Calculated properties

Compound & Space group & System & Method & Remark & Result \\
\hline
monoclinic HfO2 & P21/c & interstitial Hf, charge +4, atom: Hf with 7 O at 1.97 to 2.43 Å and 1 Hf at 2.67 Å, part of the defect & r2SCAN ΔSCF & such values missed their lab check, which had only other elements; the frozen core may make Hf's shifts 10 to 20% too large & Hf 4f binding energy shift with respect to the pristine bulk 0.65 eV; initial-state component of the hafnium 4f XPS chemical shift, referenced to the defect-free host 0.81 eV; final-state term of the Hf 4f CLS (referenced to the defect-free bulk) -0.16 eV \\
MIM structure with a monoclinic HfO2(010) dielectric and TiN(001) electrodes & - & Hf atom (bonded to 5 O at 1.95 to 2.41 Å and 1 N at 2.19 Å; 3.2 Å from the defect's centre; 2.3 Å into the monoclinic HfO2(010) from the electrode's outer plane) at an O vacancy (4.2 Å into the monoclinic HfO2(010) from the electrode's outer plane) in a stack & PBEsol ΔSCF on r2SCAN geometries & atoms' shifts narrowly missed their lab check; one small model of the interface; the stack has a lower, rebuilt form; atoms move off their sites; without the defect, a final state screened by an electron from the metal, up to 1 eV under the poorly screened one; a final state screened by an electron from the metal, up to 1 eV under the poorly screened one; the frozen core made Hf's shifts 21% too large in test molecules & EB(Hf 4f, with defect) − EB(Hf 4f, same atom without defect) -0.13 eV; Hf 4f chemical shift due to initial-state effects, relative to the same atom in the defect-free system 0.21 eV; ΔEB^final(Hf 4f), screening term only, vs. the same atom without the defect -0.34 eV \\
amorphous HfO2 on amorphous Al2O3 & - & Hf atom (bonded to 5 O at 1.95 to 2.26 Å; 2.1 Å from the defect's centre; 0.4 Å into the amorphous HfO2 from the interface) at an O vacancy (charge 0; 0.3 Å into the amorphous Al2O3 from the interface) in a stack & HSE06 ΔSCF & atoms' shifts narrowly missed their lab check; one small model of the interface; the frozen core made Hf's shifts 21% too large in test molecules & Hf 4f CLS vs. mean BE inside defect-free a-HfO2 -0.49 eV \\
monoclinic HfO2(001) on amorphous SiO2 & - & Hf atom (bonded to 7 O at 2.04 to 2.48 Å; 2.5 Å from the defect's centre; 1.5 Å into the monoclinic HfO2 from the interface) at an O vacancy (charge +2; 0.2 Å into the monoclinic HfO2 from the interface) in a stack & HSE06 ΔSCF & atoms' shifts narrowly missed their lab check; one small model of the interface; includes a wider rearrangement of the stack; atoms move off their sites; the defect has rebonded away from its first site; not converged with the cell's size; the frozen core made Hf's shifts 21% too large in test molecules & shift in the hafnium 4f binding energy from its average in the interior of the monoclinic HfO2 in the structure without the defect 1.05 eV \\